We ran ωB97X-D3(BJ) on the homogeneous gas reaction in which SiHCl3 and SiH2I2 swap ligands to yield SiHCl2I and SiH2ClI and found that its ΔS‡ (298 K, 1 bar, singlet path, vs. separated reactants) is -169.5 J/(mol K) and its zero-point energy of the singlet transition state relative to the separated reactants is 0.8 kJ mol⁻¹. When the reaction O-H* + HfCp(OMe)3 → O-Hf(C5H5)(OMe)2* + MeOH (HfCp(OMe)3 = (cyclopentadienyl)trimethoxohafnium) on model SiOCH: methylated a-SiO2, 2.8 Si-CH3 nm⁻², 1.4 OH nm⁻² (1.45 nm² cell) is calculated with HSE06-D3(BJ)//r²SCAN+rVV10 (remark: not checked against measurements; one patch of a glass that a learned potential made; the slab may have a lower form), the reaction energy from the separated reactants to the adsorbed products is -1.37 eV, the ΔEr for non-interacting reactants going to non-interacting products is -0.96 eV and the energy cost of desorbing the volatile by-product is 0.41 eV.